Relaxed structures from a DFT study of AlP (F-43m); in shear on (111) along [-1-12]

They can include metastable forms, forms that only their symmetry keeps from distorting, and reference structures, such as a clean host or a free molecule. Many lattices were held, and may come from another functional.

The crystal (AlP), relaxed in r2SCAN with its shear strain held at 1.4% and its other strains free:
{"group": "Cm", "cell": {"a": 6.716, "b": 3.864, "c": 3.848, "beta": 124.77}, "sites": [["Al", "2a", 0.4997, 0.5, 0], ["P", "2a", 0.2503, 0, 0.75]]}

The crystal (AlP), relaxed in r2SCAN with its shear strain held at 3.5% and its other strains free:
{"group": "Cm", "cell": {"a": 6.731, "b": 3.853, "c": 3.813, "beta": 124.01}, "sites": [["Al", "2a", 0.4993, 0.5, 0.0002], ["P", "2a", 0.2507, 0, 0.7498]]}

The crystal (AlP), relaxed in r2SCAN with its shear strain held at 7% and its other strains free:
{"group": "Cm", "cell": {"a": 6.747, "b": 3.837, "c": 3.758, "beta": 122.66}, "sites": [["Al", "2a", 0.4986, 0.5, 0.0009], ["P", "2a", 0.2514, 0, 0.7491]]}

The crystal (AlP), relaxed in r2SCAN with its shear strain held at 10.5% and its other strains free:
{"group": "Cm", "cell": {"a": 6.754, "b": 3.823, "c": 3.704, "beta": 121.21}, "sites": [["Al", "2a", 0.4978, 0.5, 0.0019], ["P", "2a", 0.2522, 0, 0.7481]]}

The crystal (AlP), relaxed in r2SCAN with its shear strain held at 14% and its other strains free:
{"group": "Cm", "cell": {"a": 6.748, "b": 3.81, "c": 3.653, "beta": 119.65}, "sites": [["Al", "2a", 0.4971, 0.5, 0.0035], ["P", "2a", 0.2529, 0, 0.7465]]}

The crystal (AlP), relaxed in r2SCAN with its shear strain held at 17.5% and its other strains free:
{"group": "Cm", "cell": {"a": 6.729, "b": 3.799, "c": 3.606, "beta": 117.95}, "sites": [["Al", "2a", 0.4963, 0.5, 0.0057], ["P", "2a", 0.2537, 0, 0.7443]]}

The crystal (AlP), relaxed in r2SCAN with its shear strain held at 21% and its other strains free:
{"group": "Cm", "cell": {"a": 6.698, "b": 3.789, "c": 3.564, "beta": 116.12}, "sites": [["Al", "2a", 0.4953, 0.5, 0.0083], ["P", "2a", 0.2547, 0, 0.7417]]}

The crystal (AlP), relaxed in r2SCAN with its shear strain held at 24.5% and its other strains free:
{"group": "Cm", "cell": {"a": 6.655, "b": 3.781, "c": 3.526, "beta": 114.17}, "sites": [["Al", "2a", 0.4941, 0.5, 0.0112], ["P", "2a", 0.2559, 0, 0.7388]]}

The crystal (AlP), relaxed in r2SCAN with its shear strain held at 28% and its other strains free:
{"group": "Cm", "cell": {"a": 6.603, "b": 3.773, "c": 3.495, "beta": 112.12}, "sites": [["Al", "2a", 0.4926, 0.5, 0.0145], ["P", "2a", 0.2574, 0, 0.7355]]}

The crystal (AlP), relaxed in r2SCAN with its shear strain held at 31.5% and its other strains free:
{"group": "Cm", "cell": {"a": 6.552, "b": 3.769, "c": 3.468, "beta": 110.04}, "sites": [["Al", "2a", 0.4905, 0.5, 0.017], ["P", "2a", 0.2595, 0, 0.733]]}

The crystal (AlP), relaxed in r2SCAN with its shear strain held at 35% and its other strains free:
{"group": "Cm", "cell": {"a": 6.501, "b": 3.765, "c": 3.438, "beta": 107.97}, "sites": [["Al", "2a", 0.0124, 0, 0.9811], ["P", "2a", 0.2376, 0.5, 0.2689]]}

The crystal (AlP), relaxed in r2SCAN with its shear strain held at 38.5% and its other strains free:
{"group": "Cm", "cell": {"a": 6.465, "b": 3.76, "c": 3.399, "beta": 106.02}, "sites": [["Al", "2a", 0.0157, 0, 0.979], ["P", "2a", 0.2343, 0.5, 0.271]]}

The crystal (AlP), relaxed in r2SCAN with its shear strain held at 32.9% and its other strains free:
{"group": "Cm", "cell": {"a": 6.529, "b": 3.767, "c": 3.456, "beta": 109.2}, "sites": [["Al", "2a", 0.4895, 0.5, 0.0181], ["P", "2a", 0.2605, 0, 0.7319]]}

The crystal (AlP), relaxed in PBEsol with its shear strain held at 1.4% and its other strains free:
{"group": "Cm", "cell": {"a": 6.714, "b": 3.862, "c": 3.847, "beta": 124.77}, "sites": [["Al", "2a", 0.4997, 0.5, 0], ["P", "2a", 0.2503, 0, 0.75]]}

The crystal (AlP), relaxed in PBEsol with its shear strain held at 3.5% and its other strains free:
{"group": "Cm", "cell": {"a": 6.729, "b": 3.852, "c": 3.812, "beta": 124.01}, "sites": [["Al", "2a", 0.4992, 0.5, 0.0002], ["P", "2a", 0.2508, 0, 0.7498]]}

The crystal (AlP), relaxed in PBEsol with its shear strain held at 7% and its other strains free:
{"group": "Cm", "cell": {"a": 6.746, "b": 3.836, "c": 3.756, "beta": 122.67}, "sites": [["Al", "2a", 0.4985, 0.5, 0.0009], ["P", "2a", 0.2515, 0, 0.7491]]}

The crystal (AlP), relaxed in PBEsol with its shear strain held at 10.5% and its other strains free:
{"group": "Cm", "cell": {"a": 6.751, "b": 3.821, "c": 3.702, "beta": 121.22}, "sites": [["Al", "2a", 0.4977, 0.5, 0.002], ["P", "2a", 0.2523, 0, 0.748]]}

The crystal (AlP), relaxed in PBEsol with its shear strain held at 14% and its other strains free:
{"group": "Cm", "cell": {"a": 6.743, "b": 3.808, "c": 3.651, "beta": 119.63}, "sites": [["Al", "2a", 0.4969, 0.5, 0.0039], ["P", "2a", 0.2531, 0, 0.7461]]}

The crystal (AlP), relaxed in PBEsol with its shear strain held at 17.5% and its other strains free:
{"group": "Cm", "cell": {"a": 6.72, "b": 3.797, "c": 3.604, "beta": 117.91}, "sites": [["Al", "2a", 0.496, 0.5, 0.0063], ["P", "2a", 0.254, 0, 0.7437]]}

The crystal (AlP), relaxed in PBEsol with its shear strain held at 21% and its other strains free:
{"group": "Cm", "cell": {"a": 6.685, "b": 3.786, "c": 3.562, "beta": 116.06}, "sites": [["Al", "2a", 0.495, 0.5, 0.0093], ["P", "2a", 0.255, 0, 0.7407]]}

The crystal (AlP), relaxed in PBEsol with its shear strain held at 24.5% and its other strains free:
{"group": "Cm", "cell": {"a": 6.635, "b": 3.78, "c": 3.522, "beta": 114.09}, "sites": [["Al", "2a", 0.4936, 0.5, 0.0126], ["P", "2a", 0.2564, 0, 0.7374]]}

The crystal (AlP), relaxed in PBEsol with its shear strain held at 28% and its other strains free:
{"group": "Cm", "cell": {"a": 6.578, "b": 3.774, "c": 3.484, "beta": 112.05}, "sites": [["Al", "2a", 0.4916, 0.5, 0.0161], ["P", "2a", 0.2584, 0, 0.7339]]}

The crystal (AlP), relaxed in PBEsol with its shear strain held at 31.5% and its other strains free:
{"group": "Cm", "cell": {"a": 6.515, "b": 3.768, "c": 3.443, "beta": 109.98}, "sites": [["Al", "2a", 0.011, 0, 0.9798], ["P", "2a", 0.239, 0.5, 0.2702]]}

The crystal (AlP), relaxed in PBEsol with its shear strain held at 35% and its other strains free:
{"group": "Cm", "cell": {"a": 6.459, "b": 3.762, "c": 3.392, "beta": 107.98}, "sites": [["Al", "2a", 0.0145, 0, 0.9754], ["P", "2a", 0.2355, 0.5, 0.2746]]}

The crystal (AlP), relaxed in PBEsol with its shear strain held at 29.61% and its other strains free:
{"group": "Cm", "cell": {"a": 6.547, "b": 3.77, "c": 3.466, "beta": 111.09}, "sites": [["Al", "2a", 0.4905, 0.5, 0.0184], ["P", "2a", 0.2595, 0, 0.7316]]}

The crystal (AlP), relaxed in RPBE with its shear strain held at 1.4% and its other strains free:
{"group": "Cm", "cell": {"a": 6.797, "b": 3.911, "c": 3.894, "beta": 124.77}, "sites": [["Al", "2a", 0.4997, 0.5, 0], ["P", "2a", 0.2503, 0, 0.75]]}

The crystal (AlP), relaxed in RPBE with its shear strain held at 3.5% and its other strains free:
{"group": "Cm", "cell": {"a": 6.811, "b": 3.901, "c": 3.859, "beta": 124.01}, "sites": [["Al", "2a", 0.4993, 0.5, 0.0002], ["P", "2a", 0.2507, 0, 0.7498]]}

The crystal (AlP), relaxed in RPBE with its shear strain held at 7% and its other strains free:
{"group": "Cm", "cell": {"a": 6.827, "b": 3.885, "c": 3.803, "beta": 122.65}, "sites": [["Al", "2a", 0.4986, 0.5, 0.0009], ["P", "2a", 0.2514, 0, 0.7491]]}

The crystal (AlP), relaxed in RPBE with its shear strain held at 10.5% and its other strains free:
{"group": "Cm", "cell": {"a": 6.832, "b": 3.871, "c": 3.748, "beta": 121.2}, "sites": [["Al", "2a", 0.4979, 0.5, 0.0018], ["P", "2a", 0.2521, 0, 0.7482]]}

The crystal (AlP), relaxed in RPBE with its shear strain held at 14% and its other strains free:
{"group": "Cm", "cell": {"a": 6.826, "b": 3.859, "c": 3.696, "beta": 119.63}, "sites": [["Al", "2a", 0.4971, 0.5, 0.0034], ["P", "2a", 0.2529, 0, 0.7466]]}

The crystal (AlP), relaxed in RPBE with its shear strain held at 17.5% and its other strains free:
{"group": "Cm", "cell": {"a": 6.805, "b": 3.848, "c": 3.649, "beta": 117.92}, "sites": [["Al", "2a", 0.4963, 0.5, 0.0054], ["P", "2a", 0.2537, 0, 0.7446]]}

The crystal (AlP), relaxed in RPBE with its shear strain held at 21% and its other strains free:
{"group": "Cm", "cell": {"a": 6.773, "b": 3.839, "c": 3.606, "beta": 116.09}, "sites": [["Al", "2a", 0.4952, 0.5, 0.008], ["P", "2a", 0.2548, 0, 0.742]]}

The crystal (AlP), relaxed in RPBE with its shear strain held at 24.5% and its other strains free:
{"group": "Cm", "cell": {"a": 6.728, "b": 3.832, "c": 3.568, "beta": 114.13}, "sites": [["Al", "2a", 0.494, 0.5, 0.0108], ["P", "2a", 0.256, 0, 0.7392]]}

The crystal (AlP), relaxed in RPBE with its shear strain held at 28% and its other strains free:
{"group": "Cm", "cell": {"a": 6.675, "b": 3.825, "c": 3.537, "beta": 112.08}, "sites": [["Al", "2a", 0.4924, 0.5, 0.0139], ["P", "2a", 0.2576, 0, 0.7361]]}

The crystal (AlP), relaxed in RPBE with its shear strain held at 35% and its other strains free:
{"group": "Cm", "cell": {"a": 6.574, "b": 3.816, "c": 3.47, "beta": 107.99}, "sites": [["Al", "2a", 0.0132, 0, 0.9818], ["P", "2a", 0.2368, 0.5, 0.2682]]}

The crystal (AlP), relaxed in RPBE with its shear strain held at 33.25% and its other strains free:
{"group": "Cm", "cell": {"a": 6.597, "b": 3.818, "c": 3.489, "beta": 108.99}, "sites": [["Al", "2a", 0.0115, 0, 0.9826], ["P", "2a", 0.2385, 0.5, 0.2674]]}

The crystal (AlP), relaxed in RPBE with its shear strain held at 31.5% and its other strains free:
{"group": "Cm", "cell": {"a": 6.621, "b": 3.82, "c": 3.505, "beta": 110.01}, "sites": [["Al", "2a", 0.49, 0.5, 0.0164], ["P", "2a", 0.26, 0, 0.7336]]}
